clean monoclinic HfO2(001) surface, Cl atom (in Cl3Si; bonded to Si; one of 2 alike) of reacted SiCl4 (split into Cl3Si (on Hf and O) and Cl (on Hf)), 0.95 nm⁻² coverage
functional: r2SCAN+rVV10
remark: the surface is metastable, as it has a lower form; includes a rearrangement of the slab; other products may be lower
Cl–Si bond length: 2.01 Å
height along the surface normal, measured from the adsorbate-free slab's topmost heavy atom: 3.3 Å

4H-silicon carbide, Sc_Si–Cl_C pair, polytype 4H, defect charge -1, local symmetry C1
functional: HSE06 at r2SCAN's lattice
minimum Cl-Si bond distance at the defect site: 2.151 Å